Simulation summary

PW91 gives CuMo6Pt (Pm-3) a computed band-gap energy of 0.00 eV.